crystal & space group & system & theory & remark & result \\
\hline
Mg14CrGa & P-6m2 & - & PBEsol+DMFT & - & largest lasting magnetic moment of any d shell in the paramagnetic regime 4.137 Bohr magnetons; largest instantaneous d-shell moment m_inst 4.225 Bohr magnetons \\
Ce2N2Se & P-3m1 & (11-20) face, d_slab = 7.8 Å & HSE12 & - & E_vac − E_CBM 2.43 eV \\
La2IrSn8 & Cmmm & Ga-for-Sn substitution (Ga_{Sn}) (site 2 of 3), 1 out of 24 & r2SCAN & - & a 6.713 Å; unit-cell parameter b 6.715 Å; unit-cell parameter c 12.48 Å; ⟨d_NN⟩ (dopant site, 12-fold coordination) 3.312 Å; relative variation of the volume per atom -0.829 % \\
Ga4Al4AsPSb6 & Cm & - & PET-OMAD-S (machine-learned potential) & - & ΔH_f -0.13 eV per atom \\
Sc4Ga2O & I4/mmm & (100) face, d_slab = 6.3 Å & SevenNet-l3i5 (machine-learned potential) & - & specific surface energy 1.01 J/m2 \\
Pt4GaSn & P4/mmm & (101) face, d_slab = 13.7 Å & r²SCAN+SOC & doubtful & density of states N(E) averaged over approximately E_F ± 0.2 eV 0.429 states/eV per atom \\
MnPt3Cu & Cmcm & (001) face, d_slab = 5.8 Å & r2SCAN & not the ground state & mean nearest-neighbour distance 2.632 Å; film thickness (nucleus to nucleus) 4.069 Å; min. internuclear distance 2.589 Å \\
Ga2Al2NP3 & Cm & (010) face, d_slab = 9.1 Å & r²SCAN+SOC & - & E_vac − E_VBM 5.57 eV \\
Mg3La & - & (0001)-oriented slab, thickness ≈ 8 Å, Ca substituted for the outermost La & r2SCAN & doubtful & density of states N(E) averaged over approximately E_F ± 0.2 eV 0.866 states/eV per atom \\
ScSb5Se3Te6 & P1 & neutral antisite Te on the Sb sublattice (Te_{Sb}) (site 2 of 5), 30-site supercell & r²SCAN+D3(BJ) & - & mean outward relaxation of the nearest neighbours around the defect 0.067 Å; largest host-atom relaxation distance 0.296 Å \\
HfPd2Si2 & I4/mmm & - & sX-LDA & - & calculated E_g 0.00 eV \\
In4Ga2As5Sb & P2 & Zn-for-In substitution (Zn_{In}), 1 out of 8 & r2SCAN & - & a 5.950 Å; unit-cell parameter b 5.954 Å; unit-cell parameter c 9.590 Å; ⟨d_NN⟩ (dopant site, 4-fold coordination) 2.510 Å; relative variation of the volume per atom -2.255 % \\